When CaClGeS (P-3m1) is calculated with the study of doping limits (r2SCAN+rVV10, against HSE06's band edges), the E<sub>F</sub> − E<sub>V</sub> at the p-type doping limit is -0.34 eV and the n-type pinning energy below the CBM is -0.91 eV.

We ran the study of doping limits (r2SCAN+rVV10, against HSE06's band edges) on cesium oxide (P-3m1) and found that its E<sub>F</sub> − E<sub>V</sub> at the p-type doping limit is 0.21 eV and its n-type pinning energy below the CBM is -0.53 eV.

When IrO<sub>3</sub>Y (Pnma) is calculated with the study of doping limits (r2SCAN, against HSE06's band edges), the E<sub>F</sub> − E<sub>V</sub> at the p-type doping limit is -1.96 eV and the n-type pinning energy below the CBM is 1.87 eV.

We ran the study of doping limits (r2SCAN, against HSE06's band edges) on Bi<sub>3</sub>K<sub>4</sub>Li<sub>8</sub>Sb (Pm-3m) and found that its E<sub>F</sub> − E<sub>V</sub> at the p-type doping limit is -0.52 eV and its n-type pinning energy below the CBM is 1.01 eV.